Simulation summary

When CO2-III (space group Cmce) (at 0.5 GPa) is calculated with r²SCAN+D4, the electron effective mass m* is 0.71 m_0.

When Sn2SrSe3 (space group Immm) is calculated with DFT (PBEsol), the electron effective mass m* is 0.14 m_0.

We ran r2SCAN meta-GGA on MgGa2S2Se2 (space group P1) and found that its electron effective mass m* is 0.25 m_0.

We ran TASK on Na2CN2 (space group C2/m) (+2% biaxial strain in (001), no Poisson relaxation) and found that its electron effective mass m* is 0.66 m_0.

We ran TASK on CoSrNaH6 (space group F-43m) and found that its electron effective mass m* is 0.75 m_0.

When C12H10Cl2HgN2O4 (space group P-1) (-1.5% biaxial strain in the (001) plane) is calculated with r²SCAN+D3(BJ) (remark: doubtful: the result may have an error that comes from the set-up or the analysis), the electron effective mass m* is 5.47 m_0.

When ZnCdMg2Te4 (space group Cm) (ε = -1.5% along [001], all other strain components zero) is calculated with GLLB-SC, the electron effective mass m* is 0.18 m_0.

When NbBi3O7 (space group C222_1) (+2.4% equibiaxial strain in (010)) is calculated with TM, the electron effective mass m* is 0.61 m_0.

We ran GLLB-SC on AlCuTe2 (space group I-42d) (uniaxial strain ε = -2.25% along [001]) and found that its electron effective mass m* is 0.14 m_0.

When Ca2Sc2O5 (space group P4/mmm) is calculated with DFT (PBEsol), the electron effective mass m* is 0.76 m_0.

When alpha-As2Te3 (space group C2/m) (ε = +3% along [001], all other strain components zero) is calculated with rev-vdW-DF2, the electron effective mass m* is 0.18 m_0. Measurements on unstrained As2Te3 (C2/m) find an electron mass of 0.36 m_e (300 K).

When HfPbS3 (space group R3c) (-0.8% equibiaxial strain in (0001)) is calculated with DFT-LDA, the electron effective mass m* is 0.37 m_0.

When MgZn4STe4 (space group I-4m2) (+4.5% uniaxial strain along [110]) is calculated with DFT (PBEsol), the electron effective mass m* is 0.11 m_0.

We ran HSE06 hybrid DFT on TaCd2N3 (space group C2/m) (uniaxial strain ε = +1.6% along [100]) (remark: doubtful) and found that its electron effective mass m* is 0.76 m_0.

When As4SO7 (space group P-1) is calculated with r²SCAN+D3(BJ), the electron effective mass m* is 1.12 m_0.

We ran r2SCAN meta-GGA on InCu3SrSe4 (space group Ama2) and found that its electron effective mass m* is 0.17 m_0.

When C24H20Si (space group P-421c) (+0.5% biaxial strain in the (110) plane) is calculated with r²SCAN+D3(BJ), the electron effective mass m* is 1.88 m_0.

When Mg2SnCdTe4 (space group I-4) is calculated with DFT (PBEsol) (remark: doubtful), the electron effective mass m* is 0.37 m_0.

We ran HSE06+D3 on SeS (space group P1) (+2% biaxial strain in the (001) plane) and found that its electron effective mass m* is 0.82 m_0.

When Be2HgZn2Se5 (space group R3m) is calculated with r2SCAN meta-GGA, the electron effective mass m* is 0.16 m_0.

We ran WC on LaSH (space group P-6m2) (at 3 GPa) and found that its electron effective mass m* is 0.37 m_0.

We ran AM05 on Nb2CdCa3O9 (space group P-3m1) and found that its electron effective mass m* is 0.73 m_0.

We ran AM05 on cubic SrSnO3 (space group Pm-3m) (+3% biaxial strain in the (111) plane, other dimensions held) and found that its electron effective mass m* is 0.15 m_0.

We ran HSE06+D3 on alpha-WCl6 (at 3 GPa) (remark: doubtful) and found that its electron effective mass m* is 0.94 m_0.

When AlRbP (space group C2/m) is calculated with r2SCAN meta-GGA, the electron effective mass m* is 0.48 m_0.

We ran r²SCAN+D4 on C2H6Zn (space group P2_1/c) and found that its electron effective mass m* is 1.09 m_0.

We ran WC on ZnHg2MgSe4 (space group R3m) (remark: doubtful: the gap is so narrow that the bands may be inverted) and found that its electron effective mass m* is 0.03 m_0.

When Al3Ga4N7 (space group R3m) is calculated with DFT (PBEsol), the electron effective mass m* is 0.34 m_0.

We ran r2SCAN meta-GGA on Ca4Ti3O10 (space group I4/mmm) and found that its electron effective mass m* is 0.64 m_0.

When Cs2H2SSe (space group P-1) (P-1-ordered, unlike-pair fraction 100%) is calculated with DFT (PBEsol), the electron effective mass m* is 0.36 m_0.

When orthorhombic KCNS is calculated with DFT (PBEsol) (remark: doubtful: the result may have an error that comes from the set-up or the analysis), the electron effective mass m* is 0.92 m_0.

When SnMgP2O8 (space group C2/m) (-1% equibiaxial strain in (010)) is calculated with r2SCAN meta-GGA, the electron effective mass m* is 0.57 m_0.